monoclinic (P21/c) Hf0.75Zr0.25O2 with Mg on 3.12% of the cation sites and compensating vacancies on 1.56% of the O sites, stress-free, one quasi-random Hf23Zr8MgO63 cell; DFT-HSE06; direction-averaged clamped-strain static permittivity 17.2; smallest principal component of the clamped static dielectric tensor 14.8; intermediate principal static dielectric constant (strain-clamped) 17.8; maximum principal value of the clamped static dielectric tensor (constant strain) 19.1